Computed values

Ge<sub>3</sub>LaY (C222<sub>1</sub>), compare: mixture | PBEsol | PBEsol equilibrium volume 23.49 Å^3/atom | formation energy calculated with the PBEsol functional -0.796 eV per atom